DFT results

chlorinated monoclinic HfO2(-111), with 2.3 terminal Cl and 6.9 bridging Cl per nm², reaction Cl* + Hf(MeCp)2Me(OMe) → OMe* + Hf(MeCp)2MeCl (Hf(MeCp)2Me(OMe) = methoxo(methyl)bis(methylcyclopentadienyl)hafnium), 1.31 nm² cell, gas at 10 Pa / transition-state theory on rev-vdW-DF2//r2SCAN+rVV10 (remark: this method missed its lab check on sticking probabilities; includes the strain of a crowded layer; with estimated vibrations) / log10[k(250 °C)/s⁻¹] for the adsorbed precursor state reacting: -7.2